Calculated properties

Crystal  Space group  Method  Lowest optical phonon at the zone centre (negative if imaginary) [cm⁻¹]
Ga2Rh3Ca  P6/mmm  LDA  47.98